Computed values

θ-Al2O3 [C2/m], N on O's site next to a vacancy of Al, in its lowest form at each charge by r2SCAN (remark: the supercell may bias an open shell's anisotropy; not checked against measurements) => change in formation energy per unit tensile biaxial strain in the (001) plane for charge state -2 with the Fermi level at the valence band maximum 137 meV/%, ∂E_form/∂ε for [100] uniaxial loading with free lateral relaxation, tensile strain positive, charge -2, Fermi energy at the VBM -45 meV/%
LiNbO3-type LiTaO3, Sn substitutional on Ta by r²SCAN with HSE06 band edges + a polaron self-interaction correction (remark: the host's gap is unsure; the carriers probably lie mostly on the host's atoms; this method missed its lab check) => acceptor ionization energy (0/−) 1.20 eV, (0/−) acceptor level below the conduction band 4.24 eV
wurtzite AlN with Ca on 4.17% of the cation sites and Si on 4.17% of the cation sites, stress-free, one quasi-random Al44Ca2Si2N48 cell by r²SCAN+rVV10 => static dielectric constant perpendicular to c at fixed strain 8.01, static dielectric constant along c at fixed strain 9.45
wurtzite AlN [P63mc], As on N's site, charge +1, spin 1/2, about C3v symmetry, nucleus: Al with 4 N at 1.90 to 1.91 Å, 3.13 Å from the atom with the most spin by PBEsol on HSE06 geometries (remark: the isotropic part lacks core polarization) => isotropic ²⁷Al HFCC 8.71 MHz, b(²⁷Al) = (A∥ − A_iso)/2 0.32 MHz
amorphous InGaZnO4, O atom (neighbours Zn at 1.89 Å (which has 4 O), In at 2.22 Å (6 O), In at 2.23 Å (6 O), In at 2.27 Å (6 O)), defect-free, quenched sample 8, 1 eV broadening, energy scale calibrated to ZnO's measured peak by r²SCAN with a full core hole (remark: not checked against measurements; a learned potential made the glass) => σ_peak (O K-edge absorption, 1st of 4 peaks) 1.38 Mb, O K-edge XAS peak cross-section (peak 2 of 4) 0.91 Mb, peak absorption cross section σ_peak at the oxygen K edge (3rd peak out of 4) 0.51 Mb, O K-edge NEXAFS peak height (absolute cross section, 4th of 4 peaks) 0.32 Mb
Si(100)-(2×1) slab fully Cl-capped at the dimers, one Cl per dimer atom, etch step (*Si)2(*SiCl)GeCl + Cl2(g) → (*Si)(*SiCl)GeCl2 + *SiCl (Cl2 breaking the Ge-Si back bond; Ge in place of the reacting Si atom), 1.18 nm² cell by ωB97M-V//r²SCAN+rVV10 (remark: not checked against measurements) => binding energy of the reactant on the surface before reaction (negative if bound) -0.18 eV, reaction energy with the separated reactants as the zero of energy -1.44 eV
OH-terminated amorphous HfO2 (6.7 OH nm⁻²), tricarbonyl(trimethylenemethane)ruthenium adsorbed on a full inhibitor layer of acetic acid (bound by AcOH + OH* → C2H3O2* + H2O; 6.7 per nm²), less one molecule per cell,, 1.19 nm² cell by transition-state theory on ωB97M-V//r²SCAN+rVV10 (remark: not checked against measurements; one patch of a glass that a learned potential made; with estimated vibrations) => log10 of the first-order rate constant for molecular desorption in s⁻¹ at 150 °C 12.2
one Ag atom on free-standing monolayer 1H-MoS2 with one S vacancy in the top face, under 2% biaxial tensile strain, where it lands from below by r²SCAN+rVV10 (remark: this method missed its lab check) => height above the mid-plane of the sheet -3.36 Å
atomic Cl adsorbed on Si-terminated NbSi2(10-12) by rev-vdW-DF2 (remark: this method missed its lab check) => adsorption energy, with more negative values meaning stronger binding -3.73 eV, reaction energy of formation from gaseous HCl and gaseous H2 -1.45 eV
SiHI3 adsorbed on Si-terminated MnP-type RhSi(011) (axes b < a < c) by r²SCAN+rVV10//rev-vdW-DF2 (remark: the same calculation in rev-vdW-DF2 missed its lab check; some starts fell apart, so it may be short-lived) => adsorption energy, with more negative values meaning stronger binding -0.93 eV, E_f [HI(g)/SiH4(g)/H2(g) reference] -3.04 eV
clean (010) face of orthorhombic NiSi (Pnma, shortest axis b), surface Ni atom (bonded to 6 Si, and to Ru of the adsorbate; 1.5 Å below the adsorbate-free surface's top heavy atom) beside reacted RuO4 (split into O3Ru (on Ni and Si) and O (on Si)), coverage 0.89 per nm² by PBEsol ΔSCF on r²SCAN+rVV10 geometries (remark: its lab check passed, but had no case like this; the thin slab distorts; the surface is metastable, as it has a lower form; its calibration, in a metal, may not carry over; other products may be lower) => Ni 2p3/2 core-level binding energy (CLBE, Fermi-level reference, aligned to one measured peak) 853.42 eV
appearance of Cl⁺ from gaseous AgCl(PH3) under electron impact (co-products: Ag(PH3) + 2 e⁻) by r²SCAN-D4//ωB97X-D3(BJ) (remark: not checked against measurements) => minimum energy thermochemically required for the reaction at 0 K 17.39 eV
substitutional W on the Al site at the Σ5 (310)[001] symmetric tilt grain boundary in L1₂-ordered Al3Sc, one solute atom per 1.06 nm² by r2SCAN (remark: not checked against measurements) => Rice-Wang change in work of separation per solute atom, solute at its most stable site on either fracture surface (negative if embrittling) 0.92 eV, Δ(2γ_int), solute at its most stable site on either fracture surface 0.14 J/m^2, solute segregation energy to the free surface of Al3Sc, substitutional bulk reference, most favourable site on either fracture surface (negative favours segregation) -0.58 eV
gas-phase oxidative addition Rh(C2H4)Cp + H2O → RhH(C2H4)Cp(OH) by PW6B95-D3(BJ)//ωB97X-D3(BJ) (remark: the same calculation in ωB97M-V missed its lab check on activation energies) => singlet TS enthalpy relative to isolated reactants (T = 298 K) 37.2 kJ/mol
(Ga,Nb)-codoped HfO2 in the non-polar Pbcn phase, with Ga on 12.5% and Nb on 12.5% of cation sites, stress-free, one quasi-random Hf24Ga4Nb4O64 cell by PBEsol (remark: not checked against measurements) => calculated energy gap (counting any defect levels) 3.26 eV
clean (111) surface of aluminum, surface Al atom (bonded to Al, and to 2 O, Cl and Mo of the adsorbate; 2.0 Å above the adsorbate-free surface's top heavy atom) beside the adsorbed product of the step MoO2Cl* → MoO2* + Cl* (earlier: MoO2Cl2 dissociates at its bond to Cl), coverage 0.91 per nm² by RPBE ΔSCF on r²SCAN+rVV10 geometries (remark: its lab check passed, but had no case like this; the product may have lower forms) => Al 2p3/2 core-level binding energy (CLBE, Fermi-level reference, aligned to one measured peak) 73.71 eV, EB(Al 2p3/2) − EB(substrate Al 2p3/2) 1.07 eV
cubic N1 Nb1 [Fm-3m], in tension along [100], other stresses relaxed by r2SCAN (remark: in r2SCAN the structure is unstable, or nearly so, even before it's strained) => strain energy at 15% tensile strain 225.0 meV atom⁻¹
MoS2 nanosheet one layer thick, carrying 0.7 O adatoms per square nanometre, 1.40 nm² cell by HSE06//r²SCAN+rVV10 => HOMO level of the slab relative to vacuum -6.66 eV, LUMO level of the slab relative to vacuum -4.54 eV
amorphous multicomponent oxide with In, Ga and Zn cations in a mole ratio of 3:1:2, O atom (bonded to 1 In, 1 Ga and 1 Zn; 2.98 Å from the defect) at an O vacancy (charge 0; the missing O was bonded to 1 In, 1 Ga and 2 Zn; nearest metals Ga at 1.8 Å, Zn at 1.9 Å, Zn at 2.4 Å, In at 2.5 Å and In at 3.4 Å) by r2SCAN (remark: such values missed their lab check; a learned potential made the glass) => C_Q(¹⁷O) 4.61 MHz, quadrupolar asymmetry parameter ηQ 0.77
Zn adatom on substrate-free graphene with a 5/7-ring tilt grain boundary of misorientation 21.8° by RPBE on r²SCAN+rVV10 geometries (remark: the same calculation in r2SCAN+rVV10 missed its lab check) => adsorption energy at the most stable site, relative to the isolated atom (positive = bound) -0.09 eV, energy of the transition state for crossing the sheet, with the free atom as zero 7.25 eV, energy at the global minimum site vs. adatom on the pristine sheet -0.01 eV, transition-state energy for passing through the sheet, relative to an adatom on the pristine sheet 7.15 eV
reactant complex (RC) for the ligand-exchange reaction MoOCl4 + AlH(CH3)2 → MoH(O)Cl3 + Al(CH3)2Cl in the gas phase, singlet by ωB97X-D3(BJ) => Mo-Cl bond length (bond that breaks during the reaction) 2.46 Å, Mo-Cl Mayer bond order (bond broken by the reaction) 0.69, Al-H bond length (bond that breaks during the reaction) 1.59 Å, Al-H Mayer bond order (bond broken by the reaction) 0.95, r_Mo–H (bond formed during the reaction) 4.09 Å, MBO of the Mo–H bond that forms in the reaction 0.00
layered hexagonal AlN doped with 16.7 cat% Sc, held flat, clamped to the wurtzite phase's (0001) plane at -3% biaxial strain, one quasi-random Al40Sc8N48 cell by r²SCAN+rVV10 => effective coordination of Al atoms 3.1, average first-shell bond length of Al 1.762 Å, effective coordination of Sc atoms 3.9, average first-shell bond length of Sc 1.971 Å, effective coordination of N atoms 3.0, average first-shell bond length of N 1.781 Å
perovskite LaScO3, (110) film at 0% biaxial strain, space group P-1, pseudocubic axes a ≤ b, single domain at 0 K and fixed strain by LDA (remark: not checked against measurements) => isotropic average of the static dielectric tensor 30.0, out-of-plane static κ 30.3, static εr (E ∥ a) 31.0, static dielectric constant along b 29.7, static dielectric constant along c 29.3
β-phase Si3N4(0001) covered by 6.0 OH and 6.0 NH per nm², MoO2Cl2 adsorbed on a full inhibitor layer of bis(dimethylamino)dimethylsilane (bound by SiMe2(NMe2)2 + H* → SiC4H12N* + C2H7N; 2.0 per nm²), less one molecule per cell,, 1.50 nm² cell by transition-state theory on rev-vdW-DF2//r²SCAN+rVV10 (remark: not checked against measurements; the slab has a lower form; with estimated vibrations) => Arrhenius E_des for intact molecular desorption at 400 °C 0.75 eV, log10 of the first-order rate constant for molecular desorption in s⁻¹ at 250 °C 9.9, log10 of the first-order rate constant for molecular desorption in s⁻¹ at 400 °C 11.5, log10 of the first-order rate constant for molecular desorption in s⁻¹ at 550 °C 12.5